Calculated properties

the reaction Co(acac)* + H* → Co* + Hacac* on Si-terminated CoSi2(111), Hacac: acetylacetone (enol), acac: acetylacetonate by optB88-vdW//rev-vdW-DF2 (remark: the same calculation in rev-vdW-DF2 missed its lab check) → E_act vs. separately adsorbed reactants 1.05 eV
oxygen adatom on the (111) face of iridium with a pre-existing adlayer of 1.9 2,4-pentanedionate ligands per nm², 1.61 nm² cell, acac: acetylacetonate by rev-vdW-DF2 → shortest O–Ir bond length between adsorbate and surface 2.06 Å
dissociative electron ionisation of an isolated Ni(CO)(N2) molecule into Ni(N2)⁺, neutral CO and 2 outgoing electrons by PBE0-D3(BJ)//ωB97X-D3(BJ) (remark: not checked against measurements) → thermodynamic threshold energy at 0 K 9.20 eV
CH3CH2CH3(ads) → CH3CH2CH2(ads) + H(ads) on the Cu(111) surface by rev-vdW-DF2 → C-H bond length in the transition state (breaking bond) 1.84 Å, imaginary frequency of the transition state (magnitude, rigid slab) 723 1/cm, Bader charge on the adsorbate in the transition state (net) -0.18 e, zero-point energy correction to the forward activation energy -0.17 eV
amorphous indium gallium zinc oxide with an atomic ratio of In:Ga:Zn = 2:1:2, Ga atom (bonded to 4 O; to 5 O without the defect; 3.30 Å from the defect) at an O vacancy holding one H (charge +1; as H on metal; the missing O was bonded to 1 In, 1 Ga and 2 Zn; nearest metals Zn at 2.0 Å, Zn at 2.0 Å, Ga at 2.2 Å, In at 2.9 Å and Zn at 3.1 Å) by LAK on r2SCAN geometries (remark: such values missed their lab check; a learned potential made the glass; includes a lasting rearrangement of the glass) → C_Q(⁷¹Ga) 20.3 MHz
isolated system of one neutral boron atom and one neutral manganese atom, lowest electronic state found, head-on collision, by centre-of-mass energy by scalar-relativistic r2SCAN (remark: not checked against measurements) → distance of closest approach r0 at E = 1000 eV 0.3113 Å, distance of closest approach r0 at E = 3000 eV 0.1898 Å
aqueous oxidation of the Si-Si bond of SiH3-SiH3 (a cluster model of silicon) by H2O2 with HF, 3 further explicit waters, etchant at 1 mol/L, its parts already together, one-step oxidation by ωB97M-V/C-PCM//B3LYP-D4 (remark: this method missed its lab check) → G_rel of the reactant complex (RC) at 25 °C, with the infinitely separated reactants set to zero 32.2 kJ/mol, Gibbs energy of the transition state relative to the separated reactants (2 Si-O bonds form, Si-Si breaks, O-O breaks and 4 H transfers, 25 °C) 142.8 kJ/mol, ΔG of the product complex vs. separated reactants (25 °C) -480.8 kJ/mol
gas-phase reaction Ni(EtCp)2 + HF → Ni(EtCp)F + EtCpH by transition-state theory on ωB97M(2)//PBE0-D3(BJ) (remark: not checked against measurements; the saddle lies below the separated products; far from the other functionals; the barrier from the reactants' complex may be much higher) → log10 of the effective first-order rate constant in s⁻¹ for 100 Pa of coreactant at 200 °C -7.6, log10 of the effective first-order rate constant in s⁻¹ for 100 Pa of coreactant at 300 °C -5.8, log10 of the effective first-order rate constant in s⁻¹ for 100 Pa of coreactant at 400 °C -4.5
zinc-blende BAs, Si(As), charge -1 by r2SCAN meta-GGA → Si off-site displacement Δr 0.00 Å
surface reaction SiHF2* → SiHF* + F* on the Ni-terminated δ-Ni2Si(100) surface (axes b < a < c) by rev-vdW-DF2 (remark: this method missed its lab check) → activation energy from the adsorbed reactant 1.00 eV
diamond cubic Si in Fd-3m, Fe(Si), charge -1, spin 5/2, about Td symmetry, nucleus: Si with 3 Si at 2.34 Å and 1 Fe at 2.39 Å, 2.39 Å from the atom with the most spin, mean of 4 alike by HSE06 hybrid DFT (remark: the isotropic part lacks core polarization) → isotropic hyperfine constant a(²⁹Si) -8.29 MHz, anisotropic ²⁹Si hyperfine constant b (A∥ = a + 2b) -2.65 MHz
Ti3P in P42/n by rev-vdW-DF2 (remark: not checked against measurements) → E_form (from solid Ti and black phosphorus) -0.9 eV/atom
In2O3 (amorphous), O atom (bonded to 4 In; 2.76 Å from the defect) at an O vacancy holding one H (charge +1; as H on metal; the missing O was bonded to 4 In; nearest metals In at 2.0 Å, In at 2.5 Å, In at 2.6 Å, In at 3.0 Å and In at 3.7 Å) by HSE06 on r2SCAN geometries (remark: such values missed their lab check; a learned potential made the glass) → NQCC C_Q for ¹⁷O 3.62 MHz
amorphous SiO2 with 4.1 OH per nm², reaction O-[C3H9Si]* + HfCp(NMe2)3 → O-Hf(C5H5)(NMe2)2* + [C3H9Si]NMe2 (HfCp(NMe2)3 = (cyclopentadienyl)tris(dimethylamido)hafnium) at a full inhibitor layer of (dimethylamino)trimethylsilane (bound by SiMe3(NMe2) + H* → SiC3H9* + C2H7N; 2.8 per nm²), less one molecule per cell,, 1.45 nm² cell, gas at 10 Pa by transition-state theory on ωB97M-V//r2SCAN+rVV10 (remark: not checked against measurements; one patch of a glass that a learned potential made; the slab has a lower form; with estimated vibrations) → log10(k/s⁻¹) from the adsorbed state at 250 °C -11.7
H2O/MoSi2(10-11) (hexagonal phase, Si termination) by RPBE//rev-vdW-DF2 (remark: the same calculation in rev-vdW-DF2 missed its lab check) → adsorption energy, with more negative values meaning stronger binding -0.02 eV
isolated system of one neutral chromium atom and one neutral tellurium atom, lowest electronic state found, relative to the separate atoms by scalar-relativistic LDA (remark: not checked against measurements) → interaction energy at a separation of 0.3 Å 7942.1 eV, interaction energy at a separation of 0.35 Å 5360.2 eV, interaction energy at a separation of 0.4 Å 3762.0 eV, interaction energy at a separation of 0.45 Å 2724.5 eV, interaction energy at a separation of 0.5 Å 1995.9 eV, interaction energy at a separation of 0.6 Å 1078.0 eV
a-Ga-Zn-O (cation ratio Ga:Zn = 1:5), O atom (neighbours Zn at 1.94 Å (which has 4 O), Zn at 1.99 Å (4 O), Zn at 2.00 Å (4 O), Ga at 2.09 Å (5 O); 2.42 Å from the defect) at interstitial H (charge 0; as H on metal; nearest metals Zn at 1.7 Å, Zn at 1.7 Å, Zn at 2.4 Å, Ga at 3.0 Å and Ga at 3.3 Å) by HSE06 on r2SCAN geometries (remark: a learned potential made the glass; this form is never the stable one in HSE06) → local s spin magnetization inside the PAW sphere 0.004 electrons, α minus β p-electron population in the atom's PAW sphere 0.111 electrons
InGaZnO4 in a low-density amorphous state at 4.75 g/cm³, O atom (bonded to 2 In and 1 Ga; 3.18 Å from the defect) at interstitial H (charge +1; as a hydroxyl; nearest metals In at 2.6 Å, In at 2.6 Å, In at 3.0 Å, Ga at 3.0 Å and Zn at 3.3 Å) by r2SCAN meta-GGA (remark: not checked against measurements; a learned potential made the glass; without the cell's charged background, about 0.2 eV higher per unit of positive charge; with the core hole its sign may differ) → ΔEB(O 1s, initial state) with respect to the pristine-film O average 0.18 eV, O 1s BE shift (initial state only, same atom, defective minus pristine) 0.06 eV
isolated system of one neutral arsenic atom and one neutral strontium atom, lowest electronic state found, spin-unrestricted by scalar-relativistic r2SCAN → expectation value of the total spin-squared operator S² at r = 0.7 Å 0.75, expectation value of the total spin-squared operator S² at r = 0.8 Å 0.75, expectation value of the total spin-squared operator S² at r = 0.9 Å 0.75, expectation value of the total spin-squared operator S² at r = 1 Å 0.75, expectation value of the total spin-squared operator S² at r = 1.1 Å 0.75, expectation value of the total spin-squared operator S² at r = 1.2 Å 0.75
am-Al2O3 with a surface OH concentration of 7.2 per nm², O atom (in CH3O3S; bonded to S, and to Al of the surface) of reacted MeSO3H (split into CH3O3S (on Al) and H (on O)), coverage 0.90 per nm² by PBEsol ΔSCF on r2SCAN+rVV10 geometries (remark: not checked against measurements; one small patch, and a learned potential made the glass; the surface is metastable, as it has a lower form; other products may be lower) → O 1s binding energy shift relative to O bonded to S in gas-phase methanesulfonic acid -0.82 eV
reaction Ti(N(CH3)2)* → Ti* + N(CH3)2* on Si-terminated C54-TiSi2(111) by optB88-vdW//rev-vdW-DF2 (remark: this method puts whole depositions too far uphill) → ΔrE for separately adsorbed species 0.50 eV
a free-standing (201) film of 3 cation layers cut from antipolar orthorhombic (Pbca) Hf0.5Zr0.5O2, indexed on a 10.0 × 5.2 × 5.1 Å cell, Hf and Zr in alternate planes, bare by r2SCAN+rVV10 (remark: not checked against measurements; the film left that phase as it relaxed, and what it became depends on the search) → average M–O_2c bond length at the lower-vacuum-level surface 2.03 Å, average Bader charge of 2-fold cation-coordinated oxygen at the lower-vacuum-level surface -1.29 e, average M–O_3c bond length at the lower-vacuum-level surface 2.15 Å, average Bader charge of 3-fold cation-coordinated oxygen at the lower-vacuum-level surface -1.29 e
amorphous In-Ga-Zn oxide (In:Ga:Zn = 10:1:1), In atom (with a share of the trapped electrons; neighbours O at 2.05, 2.15 and 2.28 Å; nearest metal In at 2.88 Å; 1.3 Å from the defect) at an O vacancy (charge 0; the missing O was bonded to 3 In; nearest metals In at 1.3 Å, In at 1.9 Å, In at 2.5 Å, In at 3.6 Å and In at 3.6 Å) by HSE06 ΔSCF on r2SCAN geometries (remark: not checked against measurements; a learned potential made the glass; includes a lasting rearrangement of the glass) → In 3d chemical shift in binding energy, referenced to the average of all In sites in the defect-free film -0.18 eV
CoSi in P213 by PBEsol on rescaled r2SCAN geometries (remark: not checked against measurements) → bulk ballistic G/A along [001] (T = 300 K) 0.0757 ×10¹⁵ S/m²
gaseous SiH2I2, name: diiodosilane by CCSD(T)//ωB97X-D3(BJ) → vertical IP 9.57 eV
P21/c monoclinic phase of HfO2 with Sc dopants at 18.8% of cation sites and charge-neutralizing O vacancies at 4.69% of sites, stress-free, one quasi-random Hf26Sc6O61 cell by DFT (PBEsol) (remark: not checked against measurements; the polar phase is strongly distorted; a more distorted form of the stress-free polar phase is lower) → ΔE relative to the polar Pca2_1 phase -60.3 meV per formula unit
interstitial O2 molecule in a-InGaO with In:Ga = 1:1, at a site beside a void where it rests at charge 0 as a triplet O2 molecule, with O bonded to no metal, and O bonded to no metal, Fermi level at the conduction band minimum, against O2 gas by HSE06 hybrid DFT (remark: a learned potential made the glass; not checked against measurements, and a related check on crystals missed; without dispersion; one site in one model) → E_form, charge state 0 1.21 eV, E_form, charge state -1 0.55 eV, E_form, charge state -2 -0.24 eV
O in place of one Al atom 1.1 Å below the Al-terminated Al3Ta(110) surface, O relaxes off the site by rev-vdW-DF2 (remark: this method missed its lab check on pure metals; metastable, as a structure with a displaced host atom lies lower) → ΔE for host + H2O(g) → host with O replacing one Al + H2(g) + Al(s) 0.88 eV, segregation energy relative to the equivalent site 4.0 Å below the surface (negative if this site is favored) -1.00 eV
wurtzite AlN in P63mc, C(N), net spin 2 μB at charge +1 and 1 μB at charge 0 by HSE06 hybrid DFT (remark: such barriers missed their lab check, and real ones can be far lower) → classical h⁺ capture barrier (CCD curve crossing, q_initial = 0) 0.00 eV, hole capture barrier from Marcus theory (initial charge state 0) 0.00 eV
C-type Y2O3, (Al(Y) + V(Y)) complex, charge -3, C1 symmetry, local vibrational mode: the highest of 2 found about its light atoms, mainly a stretch of O-Al by PBEsol at r2SCAN's lattice (remark: its lab check passed, but had no case like this) → ω_harm 719 1/cm
surface reaction Al(CH3)3I(ads) + MoI3(ads) → Al(CH3)2I(ads) + Mo(CH3)I3(ads) on Mo(110) by r2SCAN+rVV10//rev-vdW-DF2 (remark: the same calculation in rev-vdW-DF2 missed its lab check; an adsorbate has partly split; a pose with a barely broken bond is lower; a bond is so stretched that an adsorbate may be little more than its pieces; close to its periodic image, so may depend on the cell's size; the barrier may be far too high, as the path may not begin at the reactant's lowest pose; only an estimate, as no saddle converged; a reactant or product has no intact minimum) → E_act vs. separately adsorbed reactants 0.62 eV
reaction Zr(CH2)* → Zr* + CH2* on Si-terminated ZrSi2(021) (axes c < a < b) by r2SCAN+rVV10//rev-vdW-DF2 (remark: this method puts whole depositions too far uphill) → ΔrE for separately adsorbed species -0.05 eV